Simulation summary

RbNaIn2Te4 [P4/mcc, #124] was studied in r²SCAN, where its volume equals 34.4 Å^3/atom.
K2PtBi2 [Cmcm, #63] was studied in r2SCAN+rVV10, where its volume equals 33.1 Å^3/atom.
Within r²SCAN, EuSiF6 [R-3, #148] is found to have a volume of 13.6 Å^3/atom.
Within r2SCAN+rVV10, Nb2CuC MAX phase is found to have a volume of 13.8 Å^3/atom.